- CuIrNiSr in R3m, No. 160: r2SCAN DOS at the Fermi level 0.43 per eV per atom
- Ho5Ir3 in P63/mcm: r2SCAN DOS at the Fermi level 0.54 per eV per atom
- AlPt6Ti in P4/mmm, No. 123: r2SCAN DOS at the Fermi level 0.50 per eV per atom
- Ru2Y3Ca in P4/mmm, No. 123: r2SCAN DOS at the Fermi level 0.59 per eV per atom
- PdV4Se8 in F-43m: r2SCAN DOS at the Fermi level 0.60 per eV per atom
- Cu9Mn3La2P7 in P-6, No. 174: r2SCAN DOS at the Fermi level 0.074 per eV per atom
- ZnIr2Mo in P4/mmm, No. 123: r2SCAN DOS at the Fermi level 0.48 per eV per atom
- Bi2Ba5AsO in Cmc2_1, No. 36: r2SCAN+rVV10 DOS at the Fermi level 0.25 per eV per atom
- PdCoNb in Cmcm, No. 63: r2SCAN DOS at the Fermi level 0.56 per eV per atom
- Ga8FeZr2 in P4/mmm, No. 123: r2SCAN DOS at the Fermi level 0.46 per eV per atom
- Y5MgAu4 in P4/mmm: r2SCAN DOS at the Fermi level 0.62 per eV per atom
- Mo4V5Ta in P4/mmm, No. 123: r2SCAN DOS at the Fermi level 0.94 per eV per atom
- PtCo in Cmcm, No. 63: r2SCAN DOS at the Fermi level 0.61 per eV per atom
- Ca8As5S in I-4, No. 82: r2SCAN+rVV10 DOS at the Fermi level 0.47 per eV per atom
- CaSr2Si6 in P6/mmm, No. 191: r2SCAN DOS at the Fermi level 0.55 per eV per atom
- IrRhTaMg in I-4m2, No. 119: r2SCAN DOS at the Fermi level 0.26 per eV per atom